First-principles data

We ran HSE06 on tetragonal PdNiSn4 in No. 123 (at 4 GPa) and found that its mean atomic volume is 20.5 Å^3/atom.
We ran vdW-DF-cx on trigonal SrV2PdO8 in No. 147 and found that its mean atomic volume is 12.9 Å^3/atom.
We ran GGA-PBEsol on tetragonal PdNi2Tl in No. 123 and found that its mean atomic volume is 14.1 Å^3/atom.
We ran HSE06 on tetragonal ordered AlW0.5Mo0.5 in No. 99 and found that its mean atomic volume is 15.2 Å^3/atom.
We ran GGA-PBEsol on rhombohedral ordered Sn0.5Ge0.2Si0.3 in No. 160 (at 3 GPa) and found that its mean atomic volume is 26.2 Å^3/atom.
We ran SevenNet-0 (machine-learned potential) on CaB2HfO6 in R-3c and found that its mean atomic volume is 11.6 Å^3/atom.
We ran BLYP on NaAgCdSnS4 in I-4 and found that its mean atomic volume is 28.3 Å^3/atom.
When cubic NaCaAs in No. 216 is calculated with PET-OMat-S (machine-learned potential), the mean atomic volume is 28.1 Å^3/atom.